{"formula": "(110) surface of tungsten, initially bare, with 21.2 hydrogen atoms added per square nanometer", "case": "recoil ejection of W from the surface, kick along the outward normal to the W atom, which has 10 W-W and 4 W-H bonds to the surface and lies 1.21 Å below the highest atom, 0.85 nm² cell at 0 K", "xc": "r²SCAN molecular dynamics", "remark": "this method missed its lab check on differences between elements' cohesive energies; the free atom's calculated spin isn't the real one's; it passes close to another atom; from the kinematics of one elastic head-on hit from behind, so not a sputtering threshold", "minimum He ion energy to give the threshold recoil [eV]": 126, "minimum Ne ion energy to give the threshold recoil [eV]": 29.6, "minimum Ar ion energy to give the threshold recoil [eV]": 18.0, "minimum Kr ion energy to give the threshold recoil [eV]": 12.3, "minimum Xe ion energy to give the threshold recoil [eV]": 10.8, "minimum electron energy to give the threshold recoil [keV]": 568}